Crystal & Symmetry & Theory & Result \\
\hline
CrMnRhZn & F-43m & r²SCAN & rigidity modulus 61.3 GPa; tensile modulus 160 GPa; negative ratio of transverse to axial strain 0.31; D$_{calc}$ 8.24 g cm⁻³; bulk modulus 139 GPa; universal elastic anisotropy (A$_U$) 2.5 \\
C$_{18}$H$_{22}$N$_2$O$_6$ & No. 5 & r²SCAN+rVV10 shifted to the HSE06 gap & static refractive index n(0) 1.74; high-frequency dielectric constant ε$_∞$ 3.04; index of refraction at 589 nm 1.87; static electronic birefringence 0.447; birefringence at a wavelength of 589 nm 0.716; E$_{onset}$ (direct absorption, α = 1/μm) 2.53 eV \\
NbYO$_4$ & No. 12 & r²SCAN shifted to the HSE06 gap & refractive index at 589 nm in a direction 33° from the a axis 1.95; refractive index at 49° from [001] at a wavelength of 589 nm 2.02; refractive index at 589 nm for light polarized along b 2.04 \\
NiMgGe & No. 139 & r²SCAN & absorptive part of the interband relative permittivity at 3 eV 8.4; absorptive part of the interband relative permittivity at 5 eV 10 \\
PtP2O6F2 & P-3 & r²SCAN+rVV10 & CBM effective mass 11.00 m_e \\
Ba$_3$Se$_4$I$_2$ & No. 15 & r²SCAN+rVV10 & rigidity modulus 12.8 GPa; tensile modulus 33.6 GPa; negative ratio of transverse to axial strain 0.32; D$_{calc}$ 5.05 g cm⁻³; bulk modulus 30.3 GPa; universal elastic anisotropy (A$_U$) 0.30 \\
TiBaSeS$_2$ & No. 20 & r²SCAN & magnitude of e²qQ/h at the S site 6.33 MHz; highest S NQR frequency 3.17 MHz \\
Hf$_5$O$_2$N$_5$ & No. 8 & r²SCAN & absorptive part of the interband relative permittivity at 0.5 eV 7.0; absorptive part of the interband relative permittivity at 0.75 eV 4.2; absorptive part of the interband relative permittivity at 1 eV 2.7; absorptive part of the interband relative permittivity at 1.25 eV 1.8; absorptive part of the interband relative permittivity at 1.5 eV 2.4; absorptive part of the interband relative permittivity at 2 eV 3.2 \\
C$_{18}$H$_{14}$CuN$_8$O$_8$S$_2$ & No. 2 & r²SCAN+rVV10 & depth of the other spin channel's band edge below the valence band maximum 0.00 eV; CBM offset between the two spin channels 0.27 eV \\
Ni$_4$TiHf$_2$Si$_4$ & No. 71 & r²SCAN & mean Bader atomic volume of hafnium 12.6 Å³; mean Bader atomic volume of titanium 10.9 Å³; mean Bader atomic volume of nickel 12.8 Å³; mean Bader atomic volume of silicon 15.5 Å³ \\
K3IrF6 & P21/c & r²SCAN shifted to the HSE06 gap & E$_{onset}$ (direct absorption, α = 1/μm) 4.89 eV; calculated blueshift of the absorption onset from the bandgap 0.10 eV; E$_{onset}$ (direct absorption, α = 10/μm) 9.06 eV; α at 589 nm (direct transitions only) 0.00 per μm; ideal PCE at 0.5 μm absorber thickness (direct transitions only) 0.0 % \\
CoMgY$_2$La & No. 123 & r²SCAN & magnesium site moment 0.08 Bohr magnetons; cobalt site moment 0.15 Bohr magnetons \\